Compound	Symmetry	Case	Theory	Distance of the deepest V_F defect level from a band edge, calculated with DD-RSH-CAM [eV]	Donor level below the CBM (DD-RSH-CAM) [eV]
(N2Se2S)(CF3SO3)	P21/c	F vacancy	the study of a defect in DD-RSH-CAM (with r2SCAN+rVV10's lattice and size correction)	0.49	2.67